Computed values

According to band alignment (HSE06, as a correction to r²SCAN+U), the (001) surface of Ag3FeV2O8 [C2/c] (against: water) has a margin for making hydrogen at pH 7 by HSE06 of 0.33 eV, a margin for making oxygen at pH 7 by HSE06 of 1.26 eV and a limiting margin for splitting neutral water by HSE06 of 0.33 eV.